First-principles data

The (001) surface of CaTi2Bi2O in P4/mmm was studied in r2SCAN meta-GGA, where its work function φ equals 2.96 eV.
Within r2SCAN meta-GGA, a (1 1 1) slab of monoclinic Pd2SbSr2 in #15 is found to have a work function φ of 2.36 eV.
A (0 0 1) slab of orthorhombic Ge2Mo was studied in r2SCAN meta-GGA, where its work function φ equals 4.73 eV.
Within r2SCAN+rVV10, a (11-21) slab of hexagonal Al5Ba in #191 is found to have a work function φ of 3.61 eV.
The (001) surface of BiMoO4 in Pnna was studied in r2SCAN meta-GGA, where its work function φ equals 4.57 eV.
The (0001) surface of PaPt3 in P63/mmc was studied in r2SCAN meta-GGA, where its work function φ equals 4.41 eV.
The (001) surface of AlV2O4 in Fd-3m was studied in r2SCAN meta-GGA, where its work function φ equals 4.13 eV.
The (312) surface of Th2Tl in I4/mcm was studied in r2SCAN meta-GGA, where its work function φ equals 3.41 eV.
A (1 1 1) slab of tetragonal Ru2YZr in #123 was studied in DFT (PBEsol), where its work function φ equals 3.57 eV.
Within r2SCAN meta-GGA, a (3 1 -1) slab of monoclinic N3Ti4 in #12 is found to have a work function φ of 3.06 eV.
Within r2SCAN meta-GGA, a (10-12) slab of hexagonal Hf2Sb3Sc3 in #193 is found to have a work function φ of 3.70 eV.
A (2 0 1) slab of monoclinic C5HfZr5 in #12 was studied in r2SCAN meta-GGA, where its work function φ equals 3.04 eV.